First-principles data

Compound & Symmetry & System & Method & Remark & Result \\
\hline
clean W(110) & - & reaction Mo(MeCp)(CO)2(NO) → Mo(MeCp)(CO)(NO)* + CO* (Mo(MeCp)(CO)2(NO) = dicarbonyl(methylcyclopentadienyl)(nitrosyl)molybdenum) at a full inhibitor layer of butanethiol (bound by BuSH → C4H9* + S* + ½ H2; 2.7 per nm²), 1.48 nm² cell & optB88-vdW//r2SCAN+rVV10 & not checked against measurements; the inhibitors move aside, over an unknown barrier; the top may be a constrained point on the way into the layer & transition-state energy relative to the separated reactants 0.18 eV; ΔE_TS = E_TS(with inhibitor) − E_TS(without inhibitor), best site on each surface 5.75 eV \\
adsorbed cyclo[CH(SiI₂)CHCHCHCH] on the Si-terminated Mo₃Si(110) surface & - & - & optB88-vdW//rev-vdW-DF2 & the same calculation in rev-vdW-DF2 missed its lab check & E_f (vs. HI(g), SiH₄(g), CH₄(g), H₂(g)) 1.92 eV \\
SrSn & Cmcm, no. 63 & r2SCAN structure, axes c < a < b & r²SCAN & - & (ρ₀λ)_a, constant mean free path 40.2 ×10⁻¹⁶ Ω m²; ρ₀λ product along b (constant mean free path approximation) 76.6 ×10⁻¹⁶ Ω m²; ρλ along the c axis at constant λ 27.7 ×10⁻¹⁶ Ω m²; ρλ (constant λ, from direction-averaged σ) 40.5 ×10⁻¹⁶ Ω m² \\
RhSi & Pnma & (001) surface, outer planes as cut: Rh/Si/Si/Rh at depths of 0.0/0.9/1.7/2.6 Å, axes: 5.6 × 3.1 × 6.4 Å & RPBE//rev-vdW-DF2 & not checked against measurements & surface energy 2.23 J/m^2 \\
Fe_Ti at the 180° (100) domain wall in tetragonal BaTiO₃ & - & with a and b clamped to SrTiO3, charge -1, defect at (0.5, 0.5, 0.5) of the non-polar parent's cell, one defect per 65 Å² of wall, wall moving held flat & r2SCAN on r2SCAN+rVV10 geometries & not checked against measurements & barrier to domain-wall motion in the defect-free reference, same wall area 0.312 eV \\
gaseous Se(SiMe3)F & - & name: fluoro(trimethylsilyl)selenium & B2GP-PLYP-D3(BJ)//ωB97X-D3(BJ) & not checked against measurements & vertical ionization energy 8.79 eV; adiabatic IP 8.47 eV; vertical electron affinity EA_v 0.11 eV; electron affinity (adiabatic, anion rearranged) 2.00 eV; vertical photodetachment energy of the anion in its rearranged form 3.73 eV \\
non-crystalline InGaZnO₄ & - & In atom (bonded to 5 O and 1 H; to 5 O without the defect; 2.08 Å from the defect) at interstitial H (charge -1; as H on metal; nearest metals Zn at 1.8 Å, Ga at 1.8 Å, In at 2.1 Å, In at 2.7 Å and Zn at 3.1 Å) & HSE06 on r2SCAN geometries & such values missed their lab check, which had only other elements; a learned potential made the glass; usually not the lowest form at this charge & quadrupole coupling constant C_Q of ¹¹⁵In 282 MHz \\
aqueous conversion of [Ta(C4H5NO4)(OH)3] (distorted octahedral, singlet, ligand bound by 1 amine N and 2 carboxyl O) to [Ta(C4H6NO4)(OH)4(H2O)] (octahedral, singlet, ligand bound by 1 carboxyl O, protonated at amine N) & - & balanced by liquid water; ligand, in any protonation state: L-aspartate & ωB97M-V/SMD//B3LYP-D4 with no outer waters & not checked against measurements & standard Gibbs energy change (ΔG°, 25 °C) 22.6 kJ/mol \\
wurtzite AlN with Sc on 25% of the cation sites & - & (0001) film at +1% biaxial strain, one quasi-random Al36Sc12N48 cell, uniform polarization reversal through the layered hexagonal structure & r2SCAN+rVV10 & this method missed its lab check; real films switch at far lower fields & forward intrinsic coercive field (maximum-slope estimate from the switching path) 22.7 MV/cm; intrinsic coercive field from the maximum slope of the switching path, backward 22.1 MV/cm \\
silicon-doped Hf₀.₅Zr₀.₅O₂ in the polar Pca2_1 phase, Si on 6.25% of cation sites & - & (111) film at -1% biaxial strain, one quasi-random Hf15Zr15Si2O64 cell & r²SCAN & not checked against measurements & mean strain-clamped static permittivity, electronic plus ionic 26.7; ε_⊥ (static, normal to the film plane, fixed strain) 27.5; one third of the trace of the optical dielectric tensor 4.77; static dielectric constant along the long a axis at fixed strain 19.6; κ along b (static, fixed strain) 28.6; ε_33^S (static, polar axis c) 32.0 \\
SiO₂/Si(001) & - & Si dangling bond (backed by three Si, a model of the Pb1 centre) with N in place of the Si near the interface, 0.7 Å into the Si from interface 2 & HISS & one site in one model; not checked against measurements & passivation reaction energy (negative if exothermic) exchanging atoms with N2 molecules and Si (Fermi level at mid-gap of Si) -1.16 eV \\
cubic diamond (C) & - & interstitial H next to a substitutional Si dopant, charge +1, C1 symmetry & HSE06 at r2SCAN's lattice & - & ⟨d(H–C)⟩ (defect H, 2 neighbors, 96-site cell, 1 k-point) 1.146 Å \\
non-crystalline SiO₂ with 4.1 surface OH groups per square nanometer & - & reaction O-H* + Ru(tmm)(CO)3 → O-Ru(CO)3(tmm·H)* (Ru(tmm)(CO)3 = tricarbonyl(trimethylenemethane)ruthenium) at a full inhibitor layer of trimethoxy(propyl)silane (bound by Si(nPr)(OMe)3 + H* → SiC5H13O2* + CH4O; 2.8 per nm²), 1.45 nm² cell, gas at 10 Pa & transition-state theory on rev-vdW-DF2//r2SCAN+rVV10 & not checked against measurements; an upper limit; from a constrained structure, not a true saddle; one patch of a glass that a learned potential made; the final products' energy is unknown; the slab has a lower form; the true top may be higher; with estimated vibrations & log10 of the site-normalised net rate (s⁻¹) at 150 °C, parallel reactions not considered -24.2; log10 of the site-normalised net rate (s⁻¹) at 250 °C, parallel reactions not considered -19.9; log10 of the site-normalised net rate (s⁻¹) at 350 °C, parallel reactions not considered -17.0 \\
hcp ruthenium(0001) / MnP-structured PtSi(010) & - & listed from the bottom up, matched at 16:3 surface cells, strained by up to 2.5%, each crystal's close-packed rows turned from the last one's by 8° & GGA-PBEsol & the same calculation in r2SCAN missed its lab check; an idealized interface; a lower structure may exist & W_ad (PtSi on Ru) 3.75 J/m^2 \\
aqueous conversion of [Zn(OH)2(H2O)3] (trigonal bipyramidal, singlet) to [Zn(OH)2(H2O)2] (tetrahedral, singlet) & - & balanced by liquid water & ωB97M-V/SMD//B3LYP-D4 with 12 explicit outer waters and a learned potential's vibrations & not checked against measurements; unsure by about 10 kJ/mol & standard Gibbs energy change (ΔG°, 25 °C) 8.0 kJ/mol \\
amorphous In-Ga-Zn oxide (In:Ga:Zn = 5:1:3) & - & Zn atom (neighbours O at 1.94, 2.01, 2.03 and 2.14 Å; nearest metal In at 2.71 Å; 2.43 Å from the defect) at an O vacancy holding one H (charge 0; as H on metal; the missing O was bonded to 2 In, 1 Ga and 1 Zn; nearest metals Ga at 2.0 Å, In at 2.1 Å, In at 2.2 Å, Zn at 2.4 Å and In at 3.4 Å) & HSE06 on r2SCAN geometries & not checked against measurements; a learned potential made the glass; the isotropic part lacks core polarization; this form is never the stable one in HSE06 & isotropic ⁶⁷Zn hyperfine coupling constant 57.5 MHz; principal ⁶⁷Zn hyperfine coupling constant of smallest magnitude 48.9 MHz; ⁶⁷Zn HFC tensor principal value of intermediate magnitude 50.7 MHz; ⁶⁷Zn hyperfine tensor eigenvalue of greatest magnitude 72.9 MHz \\
gas-phase C₂H₄⁺ formation via e⁻ + AlBr₃(C₂H₄) → AlBr₃ + C₂H₄⁺ + 2e⁻ & - & - & ωB97M-V//ωB97X-D3(BJ) & not checked against measurements & thermochemical threshold E_th(0 K) 10.77 eV \\
bare Mo(110) versus dried amorphous SiO2, with strained, exposed Si and 1.4 free OH per nm² & - & initial uptake of MoO2Cl2 after the inhibitor aniline (100 Pa; a full layer wherever it stays), precursor at 10 Pa & transition-state theory on r2SCAN+rVV10 (no better than guessing on published processes) & this method missed its lab check on sticking probabilities; first steps on ideal surfaces, not a film's selectivity; one patch of a glass that a learned potential made; the limits are for a further step that takes 1 s or no time; the slab has a lower form; this approach missed its lab check on selectivity; uptake on Mo(110) may be too high; uptake on dried SiO2 is rough & lower limit of log10 of the uptake rate on Mo(110) over that on dried SiO2 (250 °C) -1.5; upper limit of log10 of the uptake rate on Mo(110) over that on dried SiO2 (250 °C) 7.5 \\
benzene adsorbed on bare monoclinic WO3(001) & - & coverage 0.92 per nm², intact & r2SCAN+rVV10 & - & energy cost of deforming the surface to its adsorbed geometry 0.06 eV; ΔE_def of the adsorbate 0.01 eV; interaction energy of adsorbate and substrate frozen in their adsorbed geometries -0.67 eV; non-local van der Waals contribution to the adsorption energy -0.38 eV \\
bare Si(100) p(2×2) surface with tilted dimers & - & surface Si atom (bonded to 3 Si, and to Ga of the adsorbate; 0.2 Å below the adsorbate-free surface's top heavy atom) beside reacted GaEt3 (split into C4H10Ga (on Si) and C2H5 (on Si)), coverage 0.85 per nm² & HSE06 ΔSCF on r2SCAN+rVV10 geometries & its lab check passed, but had no case like this; other products may be lower & Si 2p3/2 XPS binding energy referred to the vacuum level of the surface before adsorption and calibrated to a single measured peak 103.97 eV; ΔE_B(Si 2p3/2) relative to the substrate line -0.32 eV \\
amorphous In-Ga-Zn oxide (In:Ga:Zn = 2:1:1) & - & Zn atom (bonded to 3 O; 3.62 Å from the defect) at an O vacancy holding one H (charge +1; as H on metal; the missing O was bonded to 3 In and 1 Zn; nearest metals Zn at 1.9 Å, In at 2.1 Å, In at 2.5 Å, In at 2.6 Å and Zn at 3.5 Å) & HSE06 on r2SCAN geometries & such values missed their lab check; a learned potential made the glass & ⁶⁷Zn quadrupolar coupling constant C_Q 57.8 MHz \\
layered hexagonal polymorph of GaN (kept unbuckled) with beryllium on 18.8% of the metal sites and 6.25% of the nitrogen sites vacant for charge balance & - & stress-free, one quasi-random Ga39Be9N45 cell & HSE06 on r2SCAN+rVV10 geometries & this method missed its lab check & calculated E_gap (counting any defect levels) 2.13 eV \\
gas-phase reaction SiMe3(OtBu) → SiMe3 + OtBu & - & - & r2SCAN-D4//PBE0-D3(BJ) & not checked against measurements & bond dissociation enthalpy (BDE) at 298 K 458.4 kJ/mol \\
a-In-Ga-O (cation ratio In:Ga = 1:1) & - & O atom (bonded to 1 In and 2 Ga; 3.56 Å from the defect) at an O vacancy (charge +2; the missing O was bonded to 2 In and 1 Ga; nearest metals In at 2.1 Å, In at 2.7 Å, Ga at 3.0 Å, Ga at 3.1 Å and Ga at 3.2 Å) & HSE06 on r2SCAN geometries & such values missed their lab check; a learned potential made the glass; includes a lasting rearrangement of the glass & ¹⁷O QCC (C_Q) 5.38 MHz \\